Q: What does HISS give for an O vacancy in the interfacial region of orthorhombic Hf0.5Zr0.5O2(100) on amorphous SiO2 (0.6 Å from interface 1 in a-SiO2, coordinated by 1 Hf and 1 Si) (remark: one site in one model; a metastable level in HSE06; includes a wider rearrangement of the stack; not converged with the cell's size; the same calculation in HSE06 missed its lab check)?
A: The Fermi energy, from the orthorhombic Hf0.5Zr0.5O2 VBM, at which charge states +2 and +1 are equally stable is 6.26 eV.